Calculated properties

| formula | symmetry | system | method | remark | result | measured |
|---|---|---|---|---|---|---|
| strontium nickel vanadium oxide SrNiV₃O₈ | R3̄m | - | r2SCAN | - | largest local spin magnetic moment μ_spin 1.620 μ_B | - |
| Zn2CdGa2GeO8 | Cm | -1.5% uniaxial strain along [010], other dimensions held | PBE | doubtful | hole conductivity effective mass (directional harmonic mean) 2.238 m₀ | - |
| yttrium scandium nitride YSc₂N₃ | I4/mmm | under biaxial strain of +2.4% in the (001) plane, other dimensions fixed | rev-vdW-DF2 | without LO-TO splitting | ω_max(Γ) 570 cm⁻¹ | - |
| ordered In₀.₅Ga₀.₂₅Al₀.₂₅P₀.₅As₀.₅ | Cm | - | LDA | doubtful: it includes the strain energy of another functional's geometry | energy relative to the Pm ordering with 62% unlike pairs 4.915 meV per atom | - |
| vanadium ruthenium silicide VRuSi | P31m | cell parameters taken from WRuSi | PBEsol | - | DOS spin polarization near E_F 34.26 %; largest local spin magnetic moment μ_spin 0.453 μ_B | - |
| lithium manganese chromium oxide Li₂MnCr₃O₈ | P6₃mc | cell parameters taken from Li₂MnV₃O₈ | PBE | - | mean density of states in a window of roughly ±0.4 eV centred on E_F 0.364 states/eV per atom; DOS spin polarization near E_F 98.10 %; largest local spin magnetic moment μ_spin 3.311 μ_B | - |
| lithium iron chloride LiFeCl₄ | Cmmm | - | WC | not the ground state | volume per atom 20.7 Å^3/atom | - |
| lanthanum lutetium scandium oxide La₄LuSc₃O₁₂ | P1̄ | uniaxial strain ∥ [001]: +1% | PBEsol | - | volume per atom 13.5 Å^3/atom | - |
| BiRuO3 | R3c | - | LDA (VWN) | - | calculated band gap 0.00 eV | - |
| cubic LaAlO3 | Pm-3m | - | r2SCAN | - | formation energy from the elements -3.69 eV atom⁻¹ | La2Al2O6 (R-3c): formation enthalpy = -3588 kJ/mol (298 K) |
| ordered Sc₀.₅In₀.₅N | C2/m | uniaxial strain ∥ [001]: -1.2% | PBE | - | volume per atom 12.2 Å^3/atom | - |
| rocksalt EuO | - | +1% uniaxial deformation along [111], cell otherwise fixed | PBE+U | - | largest local spin magnetic moment μ_spin 6.849 μ_B | unstrained EuO (rock salt, Fm-3m): ordered moment = 6.9 μB (for Eu) |